crystal & space group & system & functional & remark & result & measured \\
\hline
Ca$_{6}$SnSiO$_{2}$ & P4/mmm & - & PBEsol & - & compression modulus 63 GPa & - \\
MgCdZn4O6 & P3 & +3% biaxial strain in the (0001) plane & PBEsol & - & theoretical lowest direct band-gap energy E$_{dir}$ 0.871 eV & - \\
K2CuAgHf2S6 & Amm2 & - & HSE06 & - & theoretical lowest direct band-gap energy E$_{dir}$ 1.777 eV; median of the optical transition energies 6.263 eV & - \\
Rh$_{3}$Ni & P6$_{3}$/mmc & 8 GPa & TASK & - & total magnetic moment per atom 0.77 μB per atom & - \\
MgCd$_{2}$Cl$_{6}$ & C2/m & at the lattice parameters of MgZn$_{2}$Cl$_{6}$ & r²SCAN & - & electron effective mass m* 0.42 m_0 & - \\
MgAlBr$_{6}$ & Fm-3m & - & AM05 & - & compression modulus 30 GPa & - \\
Rh$_{2}$CoPtAl$_{4}$ & R-3m & - & rev-vdW-DF2 & - & electronic DOS in a window of about ±0.2 eV centered on the Fermi energy 0.492 states/eV per atom; spin polarisation near the Fermi level 19.78 %; maximum spin magnetic moment on a single atom 0.656 Bohr magnetons & - \\
NaBeSb & P4/nmm & - & MS2 & - & hole effective mass (harmonic mean over directions) 0.246 m_0 & - \\
Pb$_{4}$SnSe$_{2}$Te$_{3}$ & R3m & 1 GPa & HSE06 & - & theoretical lowest direct band-gap energy E$_{dir}$ 0.687 eV & - \\
Sr$_{3}$Bi$_{2}$Se$_{4}$Te$_{2}$ & R-3m & at the lattice parameters of Sr$_{3}$Bi$_{2}$S$_{4}$Te$_{2}$ & rVV10 & - & compression modulus 58 GPa & - \\
C$_{6}$H$_{14}$Cl$_{4}$CoAs$_{2}$ & P2$_{1}$/c & - & SCAN+rVV10 & - & maximum spin magnetic moment on a single atom 2.573 Bohr magnetons & - \\
N & P-1 & +1.5% [010] uniaxial strain, lateral dimensions fixed & HSE06+BSE & - & E$_{b}$^exc of the direct-exciton ground state 5.976 eV; photon energy of the first optically allowed exciton resonance 7.557 eV; n(589 nm) with excitonic effects 1.408 & unstrained N2 (solid): refractive index 1.22 (at 488 nm, 60 K) \\
Y2C electride & R-3m & +1.12% shear strain between [11-20] and [0001] & PET-MAD-S 1.6 (machine-learned potential) & - & strain energy E$_{s}$ 0.064 meV/atom; shear stress component 0.074 GPa & - \\
α-Mg$_{2}$C$_{3}$ & - & 3 GPa & r2SCAN+rVV10 & doubtful & hole effective mass (harmonic mean over directions) 1.234 m_0 & - \\
ScHf$_{2}$Fe$_{9}$ & R-3m & -4.5% [0001] uniaxial strain, lateral dimensions fixed & PBEsol & - & electronic DOS in a window of about ±0.4 eV centered on the Fermi energy 1.087 states/eV per atom; spin polarisation near the Fermi level -10.63 %; maximum spin magnetic moment on a single atom 1.663 Bohr magnetons; strain energy E$_{s}$ 27.82 meV/atom; longitudinal stress in uniaxial tension (+) or compression (−) -15.56 GPa & - \\
MgSc$_{2}$Rh & P4/mmm & - & PET-OMat-S (machine-learned potential) & - & compression modulus 68 GPa & - \\
MgLu$_{2}$SiO$_{6}$ & R-3 & - & r²SCAN & - & average volume per atom 10.1 Å^3/atom & - \\
Sn$_{6}$N$_{6}$TeS$_{2}$ & P-31m & - & mBEEF & - & heat of formation 0.33 eV atom⁻¹ & - \\
InWN3 & Pmc21 & +3% biaxial strain in the (001) plane, other dimensions held & PET-OMAD-S (machine-learned potential) & - & strain energy E$_{s}$ 24.71 meV/atom; half-trace of the in-plane stress tensor (compression negative) 9.744 GPa & - \\
CaTiCl$_{6}$ & R-3 & - & LDA & - & Debye temperature from elastic constants 275.7 K & - \\
PdNiSn6 & P-1 & - & PBEsol & - & average volume per atom 23.4 Å^3/atom & - \\
TaTiVWS$_{8}$ & P2/m & - & r2SCAN+D3(BJ) & - & heat of formation -1.15 eV atom⁻¹ & - \\
MoF$_{6}$ & P-31m & 1 GPa & vdW-DF2 & - & theoretical lowest direct band-gap energy E$_{dir}$ 3.686 eV & - \\
ScMnPb & P4/nmm & - & r²SCAN & doubtful; without LO-TO splitting & highest-frequency Γ mode without LO–TO splitting 212 cm^-1 & - \\